Simulation summary

According to r2SCAN+rVV10, the reaction Ge-Se + NH3 → Ge-NH2 + H-Se of one molecule with one Ge-Se bond in amorphous GeSe (at one 2.5 Å bond picked for a low transition state, with the attacked Ge bonded to 2 Se, and the leaving Se to 2 Ge at an angle of 93° to the bond) (remark: a learned potential made the glass) has a ZPE correction to the energy of the reactant complex (relative to the isolated molecule and pristine glass) of 0.12 eV.